crystal  system  method  ²⁵Mg quadrupolar coupling constant CQ [MHz]  Voronoi atomic spin population ρ [electrons]
2H-aluminium nitride  defect pair of a substitutional Mg impurity at the Al site and a substitutional Y impurity at the Al site, charge 0, spin 1/2, about Cs symmetry, nucleus: Mg with 4 N at 1.98 to 2.12 Å, part of the defect, 2.12 Å from the atom with the most spin  DD-PBE0 on HSE06 geometries  15.4  0.001